Computed values

compound	symmetry	case	functional	¹³C hyperfine A-tensor eigenvalue closest to zero [MHz]	¹³C hyperfine principal value A2 (intermediate in magnitude) [MHz]	principal ¹³C hyperfine coupling constant of largest magnitude [MHz]	core contribution to A_iso(¹³C) [MHz]
C	Fd-3m, #227	nitrogen–oxygen defect pair (NC–OC), charge 0, spin 1/2, about Cs symmetry, nucleus: C with 4 C at 1.47 to 1.55 Å, 1.47 Å from the atom with the most spin, mean of 2 alike	HSE06	-27.4	-30.3	-31.2	3.73